Ca2InBi5 (#139), neutral antisite calcium on the bismuth sublattice (next to 6 Bi, 4 Ca and 2 In), relative to the pure elements, supercell of 32 atoms by r2SCAN -> E_f -1.06 eV
Ti4Co3Pd (#166) by MACE-MPA-0 (machine-learned potential) -> lowest ω_opt(Γ) (< 0 if imaginary) 71.20 1/cm
Ba3Sr4 (#139), (101)-oriented surface, 4.7 Å thick by r2SCAN -> E_surf 0.38 J m-2
In4Ga3Sb7 (#146), sulfur atom occupying an antimony lattice site (site 2 of 3), sublattice concentration 1/14 by optB88-vdW (remark: doubtful: it includes the strain energy of another functional's geometry) -> substitution energy E_sub -0.84 eV
Sr2SnO2S2 (C2/m) by MACE-MPA-0 (machine-learned potential) -> V/N 20.1 Å³/atom
YbFeGe (#12), (010)-oriented surface, 4.1 Å thick by PBEsol+SOC (remark: 4f moments left out) -> net spin moment 0.58 μB/atom
MnPdNiGa (#119) by PBEsol (remark: without LO-TO splitting) -> maximum zone-center phonon frequency (no LO-TO splitting) 245 1/cm
CoAsO4 (Imma) by PBEsol -> E_f -1.17 eV per atom
SnMoPtSe6 (#8) by mBEEF (remark: doubtful: it includes the strain energy of another functional's geometry) -> mixing enthalpy with respect to C2/m Sn2PtSe6 and C2/m Mo2PtSe6 148.3 meV atom⁻¹
ZrInSb2 (#38) by r²SCAN+SOC -> E_f -0.43 eV per atom
CaAsSe3 (#1), sulfur atom occupying an arsenic lattice site (site 1 of 2), sublattice concentration 1/6 by PET-OMat-S (machine-learned potential) -> substitution energy E_sub 0.98 eV
Sc3SiSe2 (Immm), (001) surface, 11.5 Å film by r2SCAN -> theoretical Eg 0.00 eV
MgNi2Si2 (I4/mmm), (100) surface, 9.5 Å film by HSE06 (remark: doubtful: it includes the strain energy of another functional's geometry) -> E_surf 1.37 J m-2
BaCaZn (#12), (010)-oriented surface, 4.4 Å thick by HSEsol (remark: doubtful: it includes the strain energy of another functional's geometry) -> E_surf 0.49 J m-2
SbAsTe3 (#62), free-standing 2D crystal, thickness 1 layer by r²SCAN+D3(BJ) -> E_f 0.05 eV per atom
Rb2KYF6 (#14), neutral vacancy on the fluorine sublattice (site 2 of 3), relative to the pure elements, supercell of 40 atoms by PBEsol -> E_f 6.34 eV